- LaOBiS2 in #129, two-dimensional (2D) nanosheet, 2 layers: HSE06@PBE VBM depth below vacuum 5.4 eV
- SbI3F8 in #2: LDA average volume per atom 17 A^3/atom
- Zn3Cd2S4Se(11-20) in #160, 4.0 Å film: LDA (remark: doubtful: it includes the strain energy of another functional's geometry) specific surface energy 0.5 J/m²
- CaNiH3 in Pm-3m, Mg substituting for Ca, 1 in 8: r²SCAN (remark: doubtful) D(E) averaged from about 0.4 eV below to about 0.4 eV above EF 0.168 states/eV per atom
- gallium aluminum indium oxide (GaAl2InO6) in #6: GGA-PBEsol energy of mixing ΔE_mix (reference states: GaAl3O6 and GaIn3O6, both in space group Pm) -32.33 meV per atom
- GaAl2As3 in Imm2, (010) surface, 6.0 Å film: GGA-PBE (remark: doubtful: it includes the strain energy of another functional's geometry) specific surface energy 0.8 J/m²
- TiOBr, sheet: r²SCAN D(E) averaged from about 0.4 eV below to about 0.4 eV above EF 0.541 states/eV per atom
- Ge2N2O in Cmc21, (010) surface, 5.8 Å film: HSE calculated minimum direct energy gap 2.757 eV